InGa$_5$N$_6$ (P3m1), Si atom occupying a Ga lattice site (site 1 of 5), 6.67% Si substitution by r2SCAN+D4 -> calculated widest gap near the Fermi level 0.557 eV, calculated gap between filled and empty levels 0.000 eV
ditantalum pentoxide (Cmmm), (010)-oriented surface, film thickness 6.6 Å by DFT-PBE -> ionization potential 5.61 eV
rock salt stannous telluride, (110)-oriented surface, film thickness 4.5 Å by MS2 -> surface energy 0.25 J/m²
Zr$_2$CrB$_2$ (P4/mbm), vanadium atom occupying a Zr lattice site, substituted fraction x = 1/12 by DFT-PBE (remark: not the ground state; doubtful) -> net spin moment of the cell 3.861 μB
Heusler MnNi$_2$Al, (110)-oriented surface, film thickness 6.1 Å by DFT-PBEsol -> surface energy 2.02 J/m²
Co2Ni2PtCuAl6 (Pmm2) by DFT-PBEsol -> formation energy -0.62 eV per atom
CaGe (Cmcm), (001)-oriented surface, film thickness 3.9 Å by DFT-PBE (remark: doubtful: it includes the strain energy of another functional's geometry) -> surface energy 0.72 J/m²
PdPtSbI (P3m1), (11$\bar{2}$0)-oriented surface, film thickness 8.5 Å by PET-OMAD-S (machine-learned potential) -> surface energy 0.43 J/m²
TiNbC$_2$ (R$\bar{3}$m), (11$\bar{2}$0)-oriented surface, film thickness 7.7 Å by DFT-r2SCAN -> density of states within about 0.2 eV of the Fermi level 0.328 states/eV per atom
GaAlN2 (R3m), Sn substituting for Ga, 1 in 7 by DFT-PBE -> calculated widest gap near the Fermi level 2.033 eV, calculated gap between filled and empty levels 0.000 eV
rock-salt MgS (Fm-3m), (001) surface, 15.7 Å film by HSE06@PBE -> electron affinity 2.33 eV
ordered AlSb$_{0.25}$As$_{0.75}$ (P$\bar{4}$3m) by DFT-PBEsol -> density 3.860 g/cm³, mean distance to the nearest neighbour 2.499 Å, lattice constant a 5.804 Å, mean distance from As to its 4 nearest neighbours 2.484 Å, mean distance from Sb to its 4 nearest neighbours 2.606 Å
TlTaS$_3$ (Pnma), (010)-oriented surface, film thickness 5.2 Å by DFT-PBEsol -> ionization potential 6.19 eV
Bi4Sb2Te4S5, sheet by rev-vdW-DF2 -> calculated band gap 0.58 eV
In5GaSb5As (Cm) by DFT-r2SCAN -> density 5.567 g/cm³, mean distance to the nearest neighbour 2.734 Å, lattice constant a 19.70 Å, lattice constant b 4.538 Å, lattice constant c 9.103 Å, β of the conventional cell 103.4 °
ordered Hf$_{0.5}$Zr$_{0.5}$Mo$_2$ (F$\bar{4}$3m), neutral C interstitial defect, 24-atom supercell, referenced to the pure elements by PET-MAD-S 1.6 (machine-learned potential) -> formation energy 0.46 eV
stishovite (silicon(IV) oxide) (P4$_2$/mnm), (110)-oriented surface, film thickness 11.8 Å by SevenNet-0+D3(BJ) (machine-learned potential) -> surface energy 1.61 J/m² [experiment: SiO2 (phase not stated): mean surface energy 0.307 J/m² (silica)]
ordered SnS$_{1.8}$Se$_{0.2}$ (Cm), two-dimensional structure, 2 monolayers by DFT (LDA) (remark: doubtful) -> mean electron effective mass 0.36 electron masses
ordered InTe$_{0.5}$Se$_{0.5}$ (R3m) by DFT (LDA) -> lowest optical phonon at the zone centre (negative if imaginary) 36.23 cm⁻¹
brookite (titanium(IV) oxide), (010)-oriented surface, film thickness 4.6 Å by DFT-HSE06 -> ionization potential 9.19 eV [experiment: TiO2 (phase not stated): ionisation energy 7.3 eV]
Ga$_4$TeSe$_2$S (P2/m), two-dimensional structure, 1L nanosheet by PBE0@PBE (remark: doubtful) -> ionization potential 6.40 eV
RuGeS (Pmn2$_1$), (100)-oriented surface, film thickness 5.9 Å by DFT-r2SCAN (remark: doubtful: it includes the strain energy of another functional's geometry) -> surface energy 1.43 J/m²
hafnium germanate (Cmmm), Al atom occupying a Ge lattice site, substituted fraction x = 1/4 by DFT-PBE -> lattice constant a 6.563 Å, lattice constant b 6.687 Å, lattice constant c 3.076 Å, mean distance from the doped site to its 6 nearest neighbours 1.971 Å, change in volume per atom -0.109 %
LaSn$_2$Pb (P4/mmm) by revPBE -> density of states within about 0.4 eV of the Fermi level 0.604 states/eV per atom